Simulation summary

Task: estimate the r2SCAN+rVV10 result for orthorhombic copper tetracyanonickelate in Cmcm, orthorhombic.
Answer: magnitude of C$_{Q}$(Ni) 26.1 MHz and highest NQR transition frequency for Ni 13.2 MHz

Task: estimate the r2SCAN meta-GGA result for monoclinic Mg$_{2}$TaPd$_{8}$ in C2/m, monoclinic.
Answer: magnitude of C$_{Q}$(Ta) 277 MHz and highest NQR transition frequency for Ta 58.3 MHz

Task: estimate the r2SCAN meta-GGA result for tetragonal CrPd$_{2}$Pt$_{5}$ in I4/mmm, tetragonal.
Answer: magnitude of C$_{Q}$(Pd) 10.7 MHz and highest NQR transition frequency for Pd 3.01 MHz

Q: What does r2SCAN meta-GGA give for tetragonal Sc$_{2}$NiRh in P4/mmm, tetragonal?
A: The magnitude of C$_{Q}$(Ni) is 1.58 MHz, the highest NQR transition frequency for Ni is 0.792 MHz, the V$_{zz}$ at the Rh nucleus is 2.20 ×10²¹ V/m² and the asymmetry parameter η of the Rh EFG tensor is 0.00.

Q: What does r2SCAN meta-GGA give for hexagonal SrPd$_{2}$Al$_{9}$ in P6/mmm, hexagonal?
A: The magnitude of C$_{Q}$(Pd) is 53.9 MHz and the highest NQR transition frequency for Pd is 16.2 MHz.

Task: estimate the r2SCAN meta-GGA result for orthorhombic SrCa$_{4}$Pd in Immm, orthorhombic.
Answer: magnitude of C$_{Q}$(Pd) 128 MHz and highest NQR transition frequency for Pd 36.6 MHz

Q: What does r2SCAN meta-GGA give for tetragonal V$_{4}$MoAl in P4/mmm, tetragonal?
A: The magnitude of C$_{Q}$(Al) is 4.55 MHz and the highest NQR transition frequency for Al is 1.37 MHz.

Q: What does r2SCAN meta-GGA give for Zr3NiRhAuZn3 in P-6?
A: The magnitude of C$_{Q}$(Zn) is 7.60 MHz and the highest NQR transition frequency for Zn is 2.03 MHz.

Q: What does r2SCAN meta-GGA give for Mg2NiIrGe2 in Ibam?
A: The magnitude of C$_{Q}$(Ni) is 5.49 MHz, the highest NQR transition frequency for Ni is 3.07 MHz, the V$_{zz}$ at the Ge nucleus is -4.75 ×10²¹ V/m², the asymmetry parameter η of the Ge EFG tensor is 0.20, the magnitude of C$_{Q}$(Ge) is 22.5 MHz and the highest NQR transition frequency for Ge is 3.74 MHz.

Task: estimate the r2SCAN meta-GGA result for Ca2Pd4Ga5 in Fmmm.
Answer: magnitude of C$_{Q}$(Pd) 35.6 MHz and highest NQR transition frequency for Pd 9.43 MHz

Q: What does r2SCAN meta-GGA give for Ca3PdIn3Si2 in P-62m?
A: The magnitude of C$_{Q}$(Pd) is 73.6 MHz, the highest NQR transition frequency for Pd is 22.1 MHz, the V$_{zz}$ at the In nucleus is -8.46 ×10²¹ V/m², the asymmetry parameter η of the In EFG tensor is 0.23, the magnitude of C$_{Q}$(In) is 158 MHz and the highest NQR transition frequency for In is 26.2 MHz.

Task: estimate the r2SCAN meta-GGA result for CaRh6Ge3Sb in P-6m2.
Answer: magnitude of C$_{Q}$(Ge) 37.3 MHz, highest NQR transition frequency for Ge 6.06 MHz, V$_{zz}$ at the Sb nucleus 4.58 ×10²¹ V/m², asymmetry parameter η of the Sb EFG tensor 0.00, magnitude of C$_{Q}$(Sb) 60.2 MHz and highest NQR transition frequency for Sb 18.0 MHz

Q: What does r2SCAN meta-GGA give for hexagonal ScHf$_{2}$Zn$_{6}$ in P6/mmm, hexagonal?
A: The magnitude of C$_{Q}$(Hf) is 2356 MHz, the highest NQR transition frequency for Hf is 505 MHz, the V$_{zz}$ at the Zn nucleus is 5.82 ×10²¹ V/m², the asymmetry parameter η of the Zn EFG tensor is 0.34, the magnitude of C$_{Q}$(Zn) is 17.2 MHz and the highest NQR transition frequency for Zn is 5.03 MHz.

Q: What does r2SCAN meta-GGA give for hexagonal ordered Sr$_{0.5}$Ca$_{0.5}$Cu$_{2}$Al in P$\bar{6}$m2, hexagonal?
A: The magnitude of C$_{Q}$(Ca) is 3.21 MHz, the highest NQR transition frequency for Ca is 0.687 MHz, the V$_{zz}$ at the Al nucleus is 3.87 ×10²¹ V/m², the asymmetry parameter η of the Al EFG tensor is 0.00, the magnitude of C$_{Q}$(Al) is 13.7 MHz and the highest NQR transition frequency for Al is 4.11 MHz.

Q: What does r2SCAN+U give for CuMnAsO6 in P-31c?
A: The magnitude of C$_{Q}$(Mn) is 1.89 MHz, the highest NQR transition frequency for Mn is 0.567 MHz, the V$_{zz}$ at the As nucleus is 1.63 ×10²¹ V/m², the asymmetry parameter η of the As EFG tensor is 0.00, the magnitude of C$_{Q}$(As) is 12.2 MHz and the highest NQR transition frequency for As is 6.11 MHz.

Q: What does r2SCAN meta-GGA give for orthorhombic SrLaInO$_{4}$ in Pca2$_{1}$, orthorhombic?
A: The magnitude of C$_{Q}$(La) is 71.3 MHz, the highest NQR transition frequency for La is 14.4 MHz, the V$_{zz}$ at the In nucleus is 3.95 ×10²¹ V/m², the asymmetry parameter η of the In EFG tensor is 0.10, the magnitude of C$_{Q}$(In) is 73.7 MHz and the highest NQR transition frequency for In is 12.3 MHz.

Q: What does r2SCAN meta-GGA give for orthorhombic SrCuScTeS$_{2}$ in Cmcm, orthorhombic?
A: The magnitude of C$_{Q}$(Cu) is 14.6 MHz, the highest NQR transition frequency for Cu is 7.45 MHz, the V$_{zz}$ at the Sc nucleus is 1.62 ×10²¹ V/m², the asymmetry parameter η of the Sc EFG tensor is 0.73, the magnitude of C$_{Q}$(Sc) is 8.63 MHz and the highest NQR transition frequency for Sc is 1.74 MHz.

Task: estimate the r2SCAN+rVV10 result for CsLuCuTe3 in P21/m, No. 11.
Answer: magnitude of C$_{Q}$(Lu) 443 MHz, highest NQR transition frequency for Lu 92.7 MHz, V$_{zz}$ at the Cu nucleus 2.98 ×10²¹ V/m², asymmetry parameter η of the Cu EFG tensor 0.95, magnitude of C$_{Q}$(Cu) 15.8 MHz and highest NQR transition frequency for Cu 9.03 MHz

Task: estimate the r2SCAN meta-GGA result for rhombohedral LuGa(BO$_{3}$)$_{2}$ in R$\bar{3}$, rhombohedral.
Answer: magnitude of C$_{Q}$(Ga) 3.45 MHz, highest NQR transition frequency for Ga 1.73 MHz, V$_{zz}$ at the B nucleus 2.80 ×10²¹ V/m², asymmetry parameter η of the B EFG tensor 0.00, magnitude of C$_{Q}$(B) 2.75 MHz and highest NQR transition frequency for B 1.37 MHz

Task: estimate the r2SCAN+rVV10 result for monoclinic Ba$_{6}$Sb$_{2}$NSe in P2$_{1}$/c, monoclinic.
Answer: magnitude of C$_{Q}$(N) 0.630 MHz, highest NQR transition frequency for N 0.565 MHz, V$_{zz}$ at the Se nucleus -3.82 ×10²¹ V/m² and asymmetry parameter η of the Se EFG tensor 0.92

Task: estimate the r2SCAN meta-GGA result for monoclinic KLiCdO$_{2}$ in C2/m, monoclinic.
Answer: magnitude of C$_{Q}$(Li) 0.098 MHz, highest NQR transition frequency for Li 0.052 MHz, V$_{zz}$ at the Cd nucleus 16.3 ×10²¹ V/m² and asymmetry parameter η of the Cd EFG tensor 0.26

Q: What does r2SCAN meta-GGA give for hexagonal MgNi$_{3}$Si$_{2}$ in P6/mmm, hexagonal?
A: The magnitude of C$_{Q}$(Ni) is 14.5 MHz, the highest NQR transition frequency for Ni is 7.23 MHz, the V$_{zz}$ at the Si nucleus is -5.89 ×10²¹ V/m² and the asymmetry parameter η of the Si EFG tensor is 0.00.

Q: What does r2SCAN meta-GGA give for orthorhombic Ni$_{8}$AlAs$_{2}$ in Immm, orthorhombic?
A: The magnitude of C$_{Q}$(As) is 18.1 MHz and the highest NQR transition frequency for As is 9.94 MHz.

Task: estimate the r2SCAN meta-GGA result for orthorhombic SrRh$_{2}$Ge in Cmcm, orthorhombic.
Answer: magnitude of C$_{Q}$(Ge) 20.8 MHz and highest NQR transition frequency for Ge 3.41 MHz

Q: What does r2SCAN meta-GGA give for tetragonal Sr$_{2}$CuIO$_{6}$ in I4/m, tetragonal?
A: The magnitude of C$_{Q}$(Cu) is 6.03 MHz, the highest NQR transition frequency for Cu is 3.02 MHz, the V$_{zz}$ at the I nucleus is -1.58 ×10²¹ V/m², the asymmetry parameter η of the I EFG tensor is 0.00, the magnitude of C$_{Q}$(I) is 26.2 MHz and the highest NQR transition frequency for I is 7.87 MHz.

Task: estimate the r2SCAN meta-GGA result for monoclinic Nb$_{3}$VRu in C2/m, monoclinic.
Answer: magnitude of C$_{Q}$(Ru) 42.3 MHz and highest NQR transition frequency for Ru 11.8 MHz

Task: estimate the r2SCAN+rVV10 result for Rb2PdI2Br4 in I4/mmm.
Answer: magnitude of C$_{Q}$(I) 1957 MHz, highest NQR transition frequency for I 587 MHz, V$_{zz}$ at the Br nucleus 40.2 ×10²¹ V/m², asymmetry parameter η of the Br EFG tensor 0.03, magnitude of C$_{Q}$(Br) 300 MHz and highest NQR transition frequency for Br 150 MHz

Task: estimate the r2SCAN meta-GGA result for tetragonal VMnPd$_{2}$ in P4/mmm, tetragonal.
Answer: magnitude of C$_{Q}$(Mn) 7.18 MHz, highest NQR transition frequency for Mn 2.15 MHz, V$_{zz}$ at the Pd nucleus 4.27 ×10²¹ V/m², asymmetry parameter η of the Pd EFG tensor 0.85, magnitude of C$_{Q}$(Pd) 68.2 MHz and highest NQR transition frequency for Pd 18.5 MHz

Q: What does r2SCAN+rVV10 give for orthorhombic RbKPdSe$_{2}$ in Imm2, orthorhombic?
A: The magnitude of C$_{Q}$(K) is 2.13 MHz, the highest NQR transition frequency for K is 1.12 MHz, the V$_{zz}$ at the Se nucleus is -21.2 ×10²¹ V/m² and the asymmetry parameter η of the Se EFG tensor is 0.18.

Q: What does r2SCAN+rVV10 give for pyrite copper disulfide?
A: The magnitude of C$_{Q}$(S) is 29.8 MHz and the highest NQR transition frequency for S is 14.9 MHz.

Q: What does r2SCAN meta-GGA give for tetragonal ScV$_{4}$Al$_{8}$ in I4/mmm, tetragonal?
A: The magnitude of C$_{Q}$(V) is 6.89 MHz and the highest NQR transition frequency for V is 1.47 MHz.

Q: What does r2SCAN meta-GGA give for hexagonal Nb$_{2}$Mn$_{3}$Ir in P6$_{3}$/mmc, hexagonal?
A: The magnitude of C$_{Q}$(Mn) is 21.2 MHz and the highest NQR transition frequency for Mn is 6.33 MHz.